When Hf₂IrRhCo₂Ga₂ in P4̄m2 is calculated with r2SCAN (remark: doubtful: it includes the strain energy of another functional's geometry), the ΔE_mix vs. F4̄3m HfRhCoGa and F4̄3m HfIrCoGa is -1.683 meV atom⁻¹.